When ordered Mg0.5Zn0.5S0.75Se0.25 (space group No. 156) is calculated with DFT (r2SCAN), the ΔEf is -1.3 eV per atom.
When SnTiSr2O6 (space group No. 87) is calculated with MACE-MPA-0 (machine-learned potential), the cell volume per atom is 13 Å³ per atom.